Simulation summary

## α-Al2O3, Si incorporated on the Al sublattice complexed with Si incorporated on the Al sublattice, charge state -2
r2SCAN results
remark: leaves out electrons in basins with no nucleus
⟨q_Bader⟩ over 3 Al atoms at 4.6 Å from the defect centre: 2.51 e
⟨q_Bader⟩ over 2 Al atoms at 5.0 Å from the defect centre: 2.50 e